the silver chromium nickel oxide Ag₄Cr₃NiO₈ (space group P2/m) was studied in r2SCAN meta-GGA, where its net spin moment equals 0.62 μ_B/atom. Within PET-OMAD-S (machine-learned potential), TaVWN3 (space group Amm2) is found to have a lowest zone-centre optic mode frequency (negative when imaginary) of 129.9 cm⁻¹. CdInAlO4 (space group R3m) (-1% uniaxial strain along [11-20]) was studied in DFT (PBEsol), where its cell volume per atom equals 12.2 A^3/atom. the tantalum tungsten nitride Ta₃W₃N₄ (space group P4mm) (uniaxial [110] strain of +0.5%) was studied in r2SCAN meta-GGA, where its density of states within about 0.2 eV of the Fermi energy equals 0.275 states/eV per atom, its ΔE vs. the undeformed cell equals 0.531 meV/atom and its uniaxial stress (+ tensile, − compressive) equals 3.046 GPa.